crystal  space group  case  theory  remark  result
Ru3Rh  Imm2  (100) surface, 5.4 Å film  r2SCAN  -  ⟨d_NN⟩ 2.520 angstrom; separation of the film's two opposite outermost atomic planes 4.057 angstrom; shortest nearest-neighbor distance 2.480 angstrom
PuOF  P4/nmm  (100) surface, 9.8 Å film  HSE06  doubtful  E_vac − E_CBM 1.13 eV
Ta8Au  C2/m  -  HSE06  -  density of states within about 0.4 eV of the Fermi energy 0.636 states/eV per atom
AuCu3In  Imma, No. 74  -  HSE06  -  computed band-gap energy 0.00 eV
Au2Sn3  R-3c  (11-20) surface, 10.9 Å film  AM05  doubtful: it includes the strain energy of another functional's geometry  γ_surf 0.78 J/m²
RbCaSb(100) slab  P4/nmm, No. 129  13.3 Å film  r2SCAN  -  γ_surf 0.47 J/m²
B2CS(110) slab  I-42d, No. 122  7.3 Å film  PBEsol  -  γ_surf 1.91 J/m²
SrCaPb4Sn2Te8  I4/mmm, No. 139  -  r2SCAN  -  average electron effective mass 0.15 mₑ
Hf2Ge  I4/mcm, No. 140  Ir dopant on a Hf site (IrHf), 1 in 16  r2SCAN  -  density of states within about 0.4 eV of the Fermi energy 0.469 states/eV per atom
CoCuInBi(110) slab  Pmc21, No. 26  6.4 Å film  BEEF-vdW  -  net magnetic moment μ 0.26 Bohr magnetons per atom
Sr2PbO4-type Cd2SnO4  -  neutral interstitial Sn (Sn_i), 28-atom cell  r2SCANh  -  computed width of the largest electronic gap close to E_F 0.593 eV; computed highest occupied to lowest unoccupied eigenvalue gap 0.593 eV
Mn13Si3  Pm-3m  neutral Si-on-Mn antisite (site 2 of 4), 32-atom cell  OFR2  doubtful  density of states within about 0.4 eV of the Fermi energy 0.831 states/eV per atom; spin polarisation near the Fermi level 74.88 %; net spin magnetic moment per cell 11 μ_B; largest on-site spin moment 2.402 μ_B
Sc2BiSe  R3m  (11-20) surface, 3.9 Å film  PET-OMAD-S (machine-learned potential)  -  γ_surf 0.78 J/m²
CsRbTl2I4  P2/m, No. 10  Sr dopant on a Cs site (SrCs), 1 in 4  PBEsol  doubtful  net spin magnetic moment per cell 0.497 μ_B; largest on-site spin moment 0.081 μ_B
Hf2AlC MAX phase(10-10) slab  P63/mmc, No. 194  5.6 Å film  r2SCAN+D3(BJ)  -  E_vac − E_F 4.31 eV
MoAl4(101) slab  I4/m, No. 87  12.4 Å film  PBEsol  -  γ_surf 1.74 J/m²
Bi3InSb2Te9  Cm, No. 8  2D form, 1 layer  rVV10  doubtful  ionisation energy 5.37 eV
ZrSn3SSe7  P1, No. 1  N dopant on a Se site (NSe) (site 1 of 7), 1 in 14  MACE-MPA-0+D3(BJ) (machine-learned potential)  -  energy of substitution 1.11 eV
IrIBr2  C2, No. 5  -  RS-DDH+SOC  -  computed band-gap energy 2.54 eV
Mg3Bi2  -  slab cut parallel to the (0001) plane, about 14 Å thick, with Sb for the outermost Bi  HSE06  -  E_vac − E_CBM 4.90 eV
Y2PtCu4Ga3  P-4m2  neutral Pt-on-Ga antisite (5-fold site), 30-atom cell  r2SCAN  -  density of states within about 0.4 eV of the Fermi energy 0.487 states/eV per atom
DyCo2Si2  I4/mmm, No. 139  -  HSE06  -  density of states within about 0.4 eV of the Fermi energy 0.249 states/eV per atom; spin polarisation near the Fermi level -1.03 %; largest on-site spin moment 5.046 μ_B
Zr3C2S  P63/mmc, No. 194  Si dopant on a C site (SiC), 1 in 16  PBEsol  -  energy of substitution 2.31 eV
GeSSe  P21/c, No. 14  -  N12  -  average electron effective mass 0.86 mₑ
YRu2CP(100) slab  Cmcm, No. 63  7.5 Å film  PBEsol  -  computed band-gap energy 0.00 eV
Mg5PdIn  P4/mmm, No. 123  Hg dopant on an In site (HgIn), 1 in 4  PBEsol  -  density of states within about 0.4 eV of the Fermi energy 0.365 states/eV per atom
LaSe2  C2/m, No. 12  neutral Cu interstitial (Cu_i), 24-atom cell, Se-rich  PBEsol+D3(BJ)  doubtful: it includes the strain energy of another functional's geometry  formation energy 1.73 eV
MgMoO4  C2/c, No. 15  2D form, 1 layer  LDA  doubtful: it includes the strain energy of another functional's geometry  enthalpy of formation -2.58 eV per atom
YZnPO  C2/m, No. 12  -  HSE06  -  computed band-gap energy 2.06 eV
ZnGaNO(010) slab  Pmc21, No. 26  16.7 Å film  HSE06  -  ⟨d_NN⟩ 1.905 angstrom; separation of the film's two opposite outermost atomic planes 14.85 angstrom; shortest nearest-neighbor distance 1.842 angstrom
ZrP2O7  Pnnm  Si substituting for P, 1 in 8  HSE06  -  a-axis lattice constant 6.817 angstrom; unit cell dimension b 8.468 angstrom; c lattice constant 5.406 angstrom; ⟨d⟩ from the doped site to its 4 NNs 1.606 angstrom; relative variation of the volume per atom 0.046 %
VWIrRh5  Amm2, No. 38  -  HSE06  -  density of states within about 0.4 eV of the Fermi energy 0.471 states/eV per atom; G_Hill 166.1 GPa; isotropic Young's modulus in the Voigt–Reuss–Hill (VRH) scheme 425.9 GPa; max. Γ phonon freq. (computed cell) 259.3 cm^-1; formation energy referenced to the Amm2 phases of W2IrRh5 and V2IrRh5 -5.310 meV atom⁻¹; Poisson's ratio (Voigt–Reuss–Hill average) 0.282